Simulation summary

When the band of the Ge-H stretch of GeH2 bonded to two Si (the higher in wavenumber of 2 such; one mode per cell) at the reacting site before the step Cl* + H* → HCl(g) (with one atom from each of two neighbouring top atoms that aren't dimerised (GeH-Cl and GeH-H); each site atom also has an outer H) on Si(001)-(2×1) slab with the remaining surface sites passivated by hydrogen (cell area 2.4 nm²) is calculated with r2SCAN+rVV10, the harmonic wavenumber is 2153 cm-1, the anharmonic wavenumber (Morse estimate) is 2075 cm-1 and the harmonic wavenumber with D in place of H is 1533 cm-1.
When the band of the antisymmetric Si-Cl stretch of Cl bonded to Si (mixed with the skeletal bend at Si bonded to C, two Cl and O; one mode per cell) at the reacting site after the step O-H* + Si(nPr)Cl3 → O-Si(nPr)Cl2* + HCl on (101)-oriented alpha-cristobalite SiO2 with 4.9 Q3 Si-OH surface sites per nm² (cell area 1.6 nm²) is calculated with rev-vdW-DF2 (remark: such values missed their lab check in r2SCAN+rVV10; the product may have lower forms), the harmonic wavenumber is 558 cm-1.